DFT results

Formula  Space group  System  Theory  Remark  Formation energy E_f [eV]
Pb3S2Se  Cm, No. 8  neutral selenium vacancy (V_Se) (site 2 of 2), 36-atom cell, from the pure elements  PET-OMAD-S (machine-learned potential)  -  2.00
PtSTe  C2/m  neutral Pt-on-Te antisite, 36-atom cell, from the pure elements  PET-OMat-S (machine-learned potential)  doubtful: it includes the strain energy of another functional's geometry  1.46
Hf2WIrO8  Cmmm  neutral Hf vacancy, 24-atom cell, from the pure elements  BLYP  doubtful: it includes the strain energy of another functional's geometry  8.00
CsMgAgSe2  C2/m  neutral Se vacancy, 30-atom cell, from the pure elements  hybrid DFT (HSE06)  doubtful: it includes the strain energy of another functional's geometry  2.99
Hf2MoSi2Ta  Pmc21, No. 26  neutral tantalum vacancy (V_Ta), 24-atom cell, from the pure elements  hybrid DFT (HSE06)  doubtful: it includes the strain energy of another functional's geometry  3.81
CsI3V  P63/mmc, No. 194  neutral vanadium self-interstitial, 30-atom cell, from the pure elements  r2SCAN+D3(BJ)  not the ground state  3.25
Cu4La4O4SSe3  P4mm, No. 99  neutral selenium vacancy (V_Se) (site 2 of 2), 32-atom cell, from the pure elements  PET-MAD-S 1.6 (machine-learned potential)  -  3.16
InN7Sc5Y  Cm, No. 8  neutral lithium at an interstitial site (Li_i), 28-atom cell, from the pure elements  hybrid DFT (HSE06)  doubtful: it includes the strain energy of another functional's geometry  2.67
Ni6AgS8  R-3  neutral S interstitial, 30-atom cell, from the pure elements  hybrid DFT (HSE06)  doubtful: it includes the strain energy of another functional's geometry  1.64
CuInPdTi  F-43m, No. 216  neutral indium-on-copper antisite defect (In_Cu), 32-atom cell, from the pure elements  r2SCAN+SOC  doubtful: it includes the strain energy of another functional's geometry  0.68
BiCaPd3  Imma, No. 74  neutral palladium-on-bismuth antisite defect (Pd_Bi), 30-atom cell, from the pure elements  OFR2  doubtful: it includes the strain energy of another functional's geometry  0.74
Ir2SbY5  Fmmm, No. 69  neutral antimony vacancy (V_Sb), 32-atom cell, from the pure elements  PET-MAD-S 1.6 (machine-learned potential)  -  3.35
Al9Ca2Y  R-3m, No. 166  neutral calcium-on-aluminum antisite defect (Ca_Al) (site 2 of 3), 48-atom cell, from the pure elements  DFT (LDA)  doubtful: it includes the strain energy of another functional's geometry  0.54
C7Hf4Zr3  R-3m, No. 166  neutral zirconium vacancy (V_Zr) (site 2 of 2), 42-atom cell, from the pure elements  DFT (r2SCAN)  -  9.79
Mn2FeWO6  R3  neutral Mn-on-W antisite, 40-atom cell, from the pure elements  DFT (r2SCAN)  doubtful: the reference from which the result counts may be unsound  0.06
Al3Au2Y  P6/mmm, No. 191  neutral aluminum vacancy (V_Al), 54-atom cell, from the pure elements  MACE-MPA-0 (machine-learned potential)  -  0.34
FeNi6Pd  P-6m2, No. 187  neutral nickel vacancy (V_Ni) (site 2 of 2), 24-atom cell, from the pure elements  PET-OMat-S (machine-learned potential)  -  1.38
AlCo3Ti2  P4/mmm, No. 123  neutral cobalt vacancy (V_Co) (next to 4 Al and 4 Ti), 24-atom cell, from the pure elements  PET-OMat-S (machine-learned potential)  -  1.56
Al3La2SiZn4  P-4m2, No. 115  neutral silicon-on-zinc antisite defect (Si_Zn) (site 2 of 3), 40-atom cell, from the pure elements  DFT (r2SCAN)  -  0.15
Hf2MoPd  Fm-3m, No. 225  neutral palladium-on-molybdenum antisite defect (Pd_Mo), 32-atom cell, from the pure elements  hybrid DFT (HSE06)  doubtful: it includes the strain energy of another functional's geometry  -1.19
AsCuMg  P3m1, No. 156  neutral arsenic vacancy (V_As) (next to 6 Cu and 1 Mg), 54-atom cell, from the pure elements  DFT (LDA)  doubtful: it includes the strain energy of another functional's geometry  2.29
LaMg2Si2  P4/mmm, No. 123  neutral silicon-on-magnesium antisite defect (Si_Mg), 40-atom cell, from the pure elements  DFT (r2SCAN)  -  1.23
Hf5AlSn2  C2/c  neutral Al vacancy, 32-atom cell, from the pure elements  DFT (r2SCAN)  -  3.89
IrNi3Y2  R-3m, No. 166  neutral nickel vacancy (V_Ni), 24-atom cell, from the pure elements  DFT-PBEsol  -  2.13